Calculated properties

AK13 run on Sb4Ta2O11 [P-1, no. 2], biaxially strained by -1.5% in the (001) plane (remark: doubtful) finished: m_e* = 1.43 m₀
MACE-MPA-0 (machine-learned potential) run on InNi4 [Immm, no. 71] (remark: doubtful: it relaxed to a cell whose proportions differ from the given one's by over 8%) finished: arithmetic mean of the Voigt and Reuss shear moduli = 53.46 GPa, Hill-averaged Young's modulus = 143.7 GPa, ν_VRH = 0.344, longitudinal acoustic velocity (polycrystalline average) = 4.962 km s⁻¹, polycrystalline transverse sound velocity = 2.422 km s⁻¹, elastic Debye temperature θ_D = 346.8 K
r²SCAN run on Zn2LuSbO6 [C2/m, no. 12] finished: E_onset (α = 10 μm⁻¹) = 4.461 eV, power reflection coefficient at 589 nm = 12.48 %, refractive index at a wavelength of 589 nm = 2.092, k (589 nm) = 0.000, refractive index at a wavelength of 193 nm = 2.364, k (193 nm) = 0.498
HSE06 run on Li3UO4 [I4/mmm, no. 139] finished: highest spin magnetic moment among all atomic sites = 0.817 μB
rev-vdW-DF2 run on Si2Se3 [P-31m, no. 162] finished: elastic constant C33 = 40.82 GPa, elastic constant C44 = 7.33 GPa, ν_VRH = 0.300
SevenNet-l3i5+D3(BJ) (machine-learned potential) run on C16H11BrO [P1] finished: heat of formation = -0.09 eV atom⁻¹
AM05 run on Zr2V2B3 [C2/m], -1% biaxial strain in the (010) plane finished: theoretical band-gap energy = 0.00 eV
DD-r2SCANH run on Sc2TaPO8 [Cmmm, no. 65], under 6 GPa finished: theoretical band-gap energy = 3.63 eV